HISS gives the Zr_Hf–H_i complex in baddeleyite-type HfO2 (M_tot = 1 μ_B at q = 0, M_tot = 0 μ_B at q = -1, metastable state at q = 0) (remark: one charge is never the lowest (negative U); the host also self-traps holes; such values missed their lab check) a vertical emission energy for radiative capture of a hole by the defect in charge state -1 of 1.38 eV and a vertical excitation energy from the VBM to the defect level, initial charge state 0 of 5.40 eV.